First-principles data

Crystal; Symmetry; Method; Result
C11H8BrN3O3; P21; r²SCAN+rVV10; "principal component of the electric field gradient at the bromine site 75.6 ×10²¹ V/m²; EFG asymmetry parameter η at the Br site 0.11; unsigned quadrupole coupling constant (QCC) of Br 564 MHz; Br NQR frequency ν_NQR (highest line) 283 MHz"
gold; I4/mmm; r2SCAN meta-GGA; ρ × λ (worst axis) 8.85 ×10⁻¹⁶ Ω m²
CsNd2CuS4; Cmcm; r²SCAN+rVV10; enthalpy of formation -1.90 eV/atom
Ba4LaZr3O12; Im-3m; r2SCAN meta-GGA; volume per atom 16.0 Å^3/atom
Pd2Cu5Ag; I4/mmm; r2SCAN meta-GGA; "shear modulus 49.4 GPa; elastic modulus 134 GPa; Poisson ratio (ν) 0.36; calculated density 10.1 g cm⁻³; K 158 GPa; AU 1.8"
Li4Sr3Sb4; Immm; r²SCAN+rVV10; "ε2^inter(3 eV) 12; ε2^inter(5 eV) 7.7"
ordered Sn0.75Ge0.25O2; Immm; HSE06 hybrid DFT; calculated band gap 2.88 eV
CaTiPd6; P4/mmm; r2SCAN meta-GGA; D(EF) 0.61 per eV per atom